Calculated properties

| Crystal | Symmetry | System | Method | Remark | Result |
|---|---|---|---|---|---|
| dissociation of adsorbed ZnI2 into adsorbed ZnI and I on Mo(110) | - | - | RPBE//rev-vdW-DF2 | a bond is so stretched that an adsorbate may be little more than its pieces | reaction barrier measured from the adsorbed reactant 0.03 eV |
| clean Cu(111) surface | - | surface Cu atom (bonded to 9 Cu, and to 2 C of the adsorbate; 0.1 Å below the adsorbate-free surface's top heavy atom) beside the adsorbed product of the step C5H5* → C5H4* + H* (earlier: Cp is adsorbed alone), adsorbate coverage of 1.14 per nm² | PBEsol ΔSCF on r²SCAN+rVV10 geometries | its lab check passed, but had no case like this; the product may have lower forms | Cu 2p3/2 binding energy (referenced to the Fermi level, calibrated to one measured line) 932.84 eV; copper 2p3/2 core-electron binding energy shift (ΔCEBE) from the same level in the substrate 0.03 eV |
| individual Os atom on the (0001) surface of Hf | - | - | r²SCAN+rVV10 | this method missed its lab check on metal adatoms; the program warned about an electronic state; the slab's magnetism may be an artefact | E_ads (vs. isolated atom, negative = bound) -7.814 eV |
| the gas-phase silylation NbH3Cp2 + SiH4 → NbH2(SiH3)Cp2 + H2 | - | - | PBE0-D3(BJ)//ωB97X-D3(BJ) | not checked against measurements; a lower saddle may exist | enthalpy of the singlet transition state relative to the separated reactants at 298 K 188.0 kJ mol⁻¹ |
| initially bare Nb(110), after adsorbing 19.6 O per nm² | - | removal of one surface atom as NbO2(g), 0.92 nm² cell | rev-vdW-DF2//r²SCAN+rVV10 | not checked against measurements; a rebuilt layer, which a real surface needn't reach; an upper bound | lowest-energy removal cost among the sites examined, any ligands taken off the surface 9.52 eV |
| HCOOH adsorbed on fluorinated β-Ga2O3(010) with 2.9 terminal and 8.7 bridging F per nm² | - | intact molecule, surface coverage 0.73 nm^-2 | rev-vdW-DF2//r²SCAN+rVV10 | not checked against measurements; the surface is metastable, as it has a lower form | ΔE_ads (negative means binding) -1.43 eV |
| reaction Al(N(CH3)2)3* + Ni(tmeda)Cl2* → Al(N(CH3)2)3Cl* + Ni(tmeda)Cl* on Al-terminated NiAl(100) | - | tmeda: tetramethylethylenediamine | optB88-vdW//rev-vdW-DF2 | this method puts whole depositions too far uphill | energy of reaction with all species adsorbed separately -0.11 eV |
| Ru(cyclo[CH2CHCHCHCHCH])(CO)3 adsorbed on Al/Ru-terminated RuAl(110) | - | - | rev-vdW-DF2 | a ligand is bound by another atom than usual | minimum bond length from adsorbed-species ruthenium to surface aluminum 2.51 Å; shortest Ru(adsorbate)–Ru(surface) bond length 2.82 Å; minimum bond length from adsorbed-species carbon to surface ruthenium 1.99 Å; minimum bond length from adsorbed-species carbon to surface aluminum 2.28 Å; minimum bond length from adsorbed-species oxygen to surface ruthenium 2.26 Å; largest Ru-C bond length inside the adsorbate 2.42 Å |
| Si2H6 adsorbed on Si-terminated PtSi(011) (axes b < a < c) precovered with 3.8 CH3 per nm² | - | surface cell area 1.58 nm² | rev-vdW-DF2 | this method missed its lab check on clean surfaces | binding energy to the surface (negative if bound) -0.44 eV; weakening of adsorption relative to the clean surface (positive if weaker) -0.09 eV |
| MgZnO2 in space group Pmc2₁ with 3.12% Zr substitution on the Mg sublattice, 6.6×10²⁰ cm⁻³ | - | periodically doped ordered alloy, neutral impurities, r2SCAN cell parameters from before doping, excluding SOC | LAK on r²SCAN geometries | not checked against measurements | rms electron–impurity matrix element times supercell volume at momentum transfer 0.56 Å⁻¹, 0.78 eV from the band edge 91 eV Å³ |
| amorphous SiO2 surface with 4.1 OH groups per nm² | - | loss peak (mostly the O-H stretch of weakly hydrogen-bonded OH bonded to Si; the lower in wavenumber of 2 such) in the infrared difference spectrum (after less before, reacting groups only, field normal to the surface, 20 cm-1 line width) of the step O-H* + O-HfBr3* → (O)2HfBr2* + HBr (earlier: HfBr4 binds at O-H and loses Br as HBr), cell area 1.5 nm² | r²SCAN+rVV10 | such values missed their lab check in r2SCAN+rVV10; one small patch, and a learned potential made the glass; the product may have lower forms | harmonic frequency 3699 cm^-1 |
| amorphous In-Ga-Zn oxide (In:Ga:Zn = 2:1:2) | - | Ga atom (bonded to 4 O and 1 H; to 4 O without the defect; 1.77 Å from the defect) at interstitial H (charge -1; as H on metal; nearest metals Zn at 1.6 Å, Ga at 1.8 Å, In at 2.8 Å, In at 3.1 Å and In at 3.3 Å) | r2SCAN | such values missed their lab check; a learned potential made the glass; usually not the lowest form at this charge | nuclear quadrupole coupling constant C_Q of ⁷¹Ga 13.5 MHz; EFG asymmetry parameter η 0.42 |
| a Si vacancy near the interface of HfO2/SiO2 on Si(110) | - | 0.6 Å into the Si from interface 4, the lower (110) face of Si against SiO2, at a site bonded to 1 O + 3 Si | TASK | one site in one model; one charge is only metastable; the defect moves or rebonds away from this site; includes a wider rearrangement of the stack; not converged with the cell's size; the same calculation in HSE06 missed its lab check | Et − Ev (+2/0), Si -0.06 eV; Et − Ev (+1/0), Si -0.17 eV; Et − Ev (0/-2), Si 1.23 eV; Et − Ev (-1/-2), Si 1.24 eV |
| 4H-SiC | P63mc | F on C's site next to vanadium (V, which isn't a vacancy) on Si's site, 4H polytype, charge -1, spin 3/2, on the hexagonal site of Si and the quasi-cubic site of C, about Cs symmetry, nucleus: F with 1 Si at 1.62 Å and 1 V at 1.97 Å, part of the defect, 1.97 Å from the atom with the most spin | r²SCAN on HSE06 geometries | - | spin density integrated over the atom's Voronoi cell 0.073 electrons |
| the aqueous oxidation of the Si-Si bond of Si(OH)3-Si(SiH3)2GeH3 (a cluster model of SiGe) by H2O2 | - | 3 further explicit waters, etchant at 1 mol/L, multistep oxidation | B3LYP-D4/C-PCM | this method missed its lab check | Gibbs free energy increase at 25 °C between the two points that define the ωB97M-V barrier 85.7 kJ mol⁻¹ |
| Si3N4/Al0.25Ga0.75N structure with polar interfaces | - | Al atom (bonded to 3 N at 1.85 to 1.89 Å; 2.0 Å from the defect's centre; 5.8 Å into the Al0.25Ga0.75N from the interface at the metal face (0001) of Al0.25Ga0.75N) at an N vacancy (charge +1; 5.8 Å into the Al0.25Ga0.75N from the interface at the N face (000-1) of Al0.25Ga0.75N) in a stack | HSE06 ΔSCF | atoms' shifts narrowly missed their lab check; one small model of the interface; the frozen core made Al's shifts 12% off in test molecules | ΔBE (Al 2p, same atom, with defect minus without) 0.64 eV |
| otherwise H-passivated (110) surface of Si | - | loss peak (mostly the Si-H stretch of SiH bonded to three Si; the lower in wavenumber of 2 such) in the infrared difference spectrum (after less before, reacting groups only, field normal to the surface, 20 cm-1 line width) of the step SiCl4(g) → SiCl3* + Cl* (at two bonded surface atoms (bare Si and bare Si)), cell area 1.3 nm² | r²SCAN+rVV10 | not checked against measurements; the product may have lower forms | magnitude of the negative IR difference peak per cell, as the intensity of one line of equal height 19 km/mol |
| 3-atom Sn cluster on a free-standing MoS2 monolayer with 1/16 of the top-layer S atoms removed | - | non-reacted adsorption configuration | rev-vdW-DF2 | the same calculation in r2SCAN+rVV10 missed its lab check; the flat form isn't level | E(heaped or upright) − E(flat-lying) 0.36 eV |
| the reaction Zr(CH3)2* + H* → Zr(CH3)* + CH4* on Si-terminated ZrSi2(021) (axes c < a < b) | - | - | harmonic transition-state theory on rev-vdW-DF2 | this method missed its lab check on barriers; the saddle is only one stage's, and another may be higher; DFT didn't follow the whole path | log10 of the site-normalized forward rate constant in s⁻¹ at unit coverages, 200 °C 1.7; log10 of the site-normalized forward rate constant in s⁻¹ at unit coverages, 300 °C 3.8; log10 of the site-normalized forward rate constant in s⁻¹ at unit coverages, 400 °C 5.2; base-10 logarithm of the per-site reverse rate constant in s⁻¹ at 300 °C and unit coverages 2.3 |
| wurtzite GaN | P63mc | Be on Ga's site next to Be on Ga's site, charge -1, spin 1/2, about Cs symmetry | PBEsol on HSE06 geometries | - | spin population summed over all Be atoms 0.01 electrons; spin population summed over all Ga atoms 0.01 electrons; spin population summed over all N atoms 0.98 electrons |
| amorphous indium-zinc oxide (5:1 In:Zn) | - | In atom (bonded to 6 O; 3.62 Å from the defect) at interstitial H (charge +1; as a hydroxyl; nearest metals Zn at 2.4 Å, In at 2.7 Å, In at 2.8 Å, In at 3.0 Å and In at 3.5 Å) | r2SCAN | such values missed their lab check, which had only other elements; a learned potential made the glass; the sign means little, as η is near 1 | QCC C_Q for In-115 -96 MHz; EFG asymmetry parameter η 0.92 |
| Ga7AlAs8 | F-43m | Te on As's site, an ordered alloy, on the 16e site with 4 Ga neighbours at a mean 2.46 Å, with the pure elements as reservoirs | r²SCAN with HSE06 band edges | not checked against measurements | formation energy with the Fermi level at midgap 0.46 eV; defect charge state q (EF at midgap) 1 e |
| the aqueous cleavage of the Si-N bond of SiF3-NHBH2 (a cluster model of SiBN) by OH⁻ | - | 3 further explicit waters, etchant at 1 mol/L, associative path | ωB97M-V/C-PCM//B3LYP-D4 | this method missed its lab check | G(reactant complex) − G(separated reactants) at 25 °C 22.5 kJ mol⁻¹; Gibbs free energy difference ΔG at 25 °C of transition state 1 (Si-O formation accompanied by H transfer) with respect to the sum of the isolated reactants 27.8 kJ mol⁻¹; ΔG(INT) vs. separated reactants (adduct, 25 °C) -82.4 kJ mol⁻¹; ΔG(TS2, Si–N cleavage + 2 H transfers) vs. separated reactants at 25 °C 16.0 kJ mol⁻¹; ΔGPC relative to isolated reactants (T = 25 °C) -124.5 kJ mol⁻¹ |
| CH3CH2CH2C on Co/Si-terminated CoSi2(110) | - | - | rev-vdW-DF2 | - | minimum bond length from adsorbed-species carbon to surface silicon 1.88 Å; minimum bond length from adsorbed-species carbon to surface cobalt 2.09 Å; C-C bond length of the adsorbed species 1.53 Å |
| Nb monomer at a close-packed step on Ta(110) | - | - | r²SCAN+rVV10 | the program warned about an electronic state; the slab's magnetism may be an artefact | energy at the lower step edge relative to the terrace -1.246 eV |
| NF3/Ge(100)-(2×1) with OH and H on opposite ends of each dimer and every OH on the same side of the row | - | intact molecule, surface coverage 0.78 nm^-2 | rev-vdW-DF2//r²SCAN+rVV10 | not checked against measurements; at best metastable, as a reacted form is lower in r2SCAN+rVV10 | ΔE_ads (negative means binding) -0.18 eV |
| missing O atom near the interface of an Al2SiO5 film on GaN(0001) | - | at 3.3 Å from interface 2 into amorphous Al2SiO5 (GaN (000-1), N face, against Al2SiO5), site bonded to 1 Al plus 1 Si | HISS | one site in one model; a metastable level in HSE06; a nearby site is lower; a lower state of another sort isn't counted; includes a wider rearrangement of the stack; a lower structure may be missing; the same calculation in HSE06 missed its lab check | thermodynamic charge-state transition energy (+2/+1) from the valence band top of GaN 3.87 eV |
| (Ca, Hf) co-doped layered hexagonal AlN with 16.7% Ca and 16.7% Hf on the cation sites, layers held flat | - | -2% biaxial strain relative to the wurtzite phase's (0001) plane, one Al32Ca8Hf8N48 SQS cell | r²SCAN+rVV10 | not checked against measurements | unit-cell parameter a 3.232 Å; cell parameter c 4.817 Å |
| reaction Ti(N(CH3)2)3(Cp)* + H* → Ti(N(CH3)2)2(Cp)* + HN(CH3)2* on Si/Ti-terminated C54-TiSi2(131) (axes a < b < c) | - | - | rev-vdW-DF2 | this method missed its lab check; an adsorbate's ring lies on the surface, and has nearly left its metal; only an estimate, as no saddle converged | ΔE‡ from the separately adsorbed reactants 1.01 eV |
| monoclinic ZrO2 | P21/c | Cl on O's site next to La on Zr's site, charge -1, spin 1/2, on the O site with 3 Zr at a mean 2.09 Å, about C1 symmetry, nucleus: Zr with 7 O at 2.05 to 2.28 Å, 5.57 Å from the atom with the most spin | HSE06 | not checked against measurements | quadrupole interaction constant eQV_zz/h for zirconium-91 -25.9 MHz; EFG asymmetry parameter η 0.40 |
| thermal ALD of CuAl on Al/Cu-terminated η2-CuAl(001) (axes b < c < a) from [CuI]3, then AlI3, then H2 | - | doses: 10 Pa for 2 s then 100 Pa for 10 s then 100 Pa for 10 s, with 5 s purges | a mean-field microkinetic model on rev-vdW-DF2 (worse than guessing on published processes) | this model missed its lab check; growth may be false or begin too cold, as the functionals may put it too far downhill; growth from the precursor alone may be false; by-products leave only because the model's crowding weakens their binding; unlimited, CVD-like growth from an endless supply of gas, off the film's composition | net areal density of Al atoms added per cycle at 200 °C 0.00 atoms/nm²; net areal density of Cu atoms added per cycle at 200 °C 330 atoms/nm²; net areal density of Al atoms added per cycle at 300 °C 0.00 atoms/nm²; net areal density of Cu atoms added per cycle at 300 °C 12000 atoms/nm²; net areal density of Al atoms added per cycle at 400 °C 0.00 atoms/nm²; net areal density of Cu atoms added per cycle at 400 °C 130000 atoms/nm² |
| clean GaAs(110) surface | - | recoil ejection of Ga from the surface, Ga bonded to 3 As atoms of the slab and 0.66 Å lower than the highest atom, initial velocity along the outward normal, 1.35 nm² supercell, T = 0 K | PBEsol on r²SCAN geometries | not checked against measurements | energy to remove a neutral Ga atom to infinity without relaxation 5.97 eV |